Calculated properties

sodium silver oxide (Na2AgO2) [Immm] was studied in r2SCAN (remark: the crystal is unstable), where its energy required to liberate one O2 molecule equals 0.29 eV per molecule.

Within r2SCAN, cesium technetium oxide (CsTcO4) [Pnma] is found to have a V/N of 20 Å³ per atom.

lithium tantalum oxide (Li3TaO4) [P2/c] was studied in HSE06, where its magnetization M equals 0.0 μB per atom.

intermetallic Mn2NiPt [I4/mmm] was studied in PBE, where its V/N equals 13 Å³ per atom.

Within r2SCAN, Na2ZrWN4 [I-4] is found to have a magnetization M of 0.0 μB per atom.

Within r2SCAN, manganese vanadium oxide (MnV2O7) [C2] is found to have a formation energy from the elements of -2.3 eV per atom.

Within r2SCAN+U, NaFePd2O6 [P21/m] is found to have a formation energy from the elements of -1.0 eV per atom.

Within r2SCAN, intermetallic MgPtAl2 [Cmcm] is found to have a magnetization M of 0.0 μB per atom.

intermetallic LaAgSn [P63mc] was studied in PBE, where its V/N equals 27 Å³ per atom.

Within PBE, Cs12Ag2S5 [P-1] is found to have a V/N of 53 Å³ per atom.

Within an optimally tuned hybrid with spin-orbit coupling, Ba3In2O5Cl2 [I4/mmm] is found to have a calculated bandgap of 3.6 eV.

Within PBE, cesium lithium gadolinium iodide (Cs2LiGdI6) [Fm-3m] is found to have a formation energy from the elements of -1.5 eV per atom.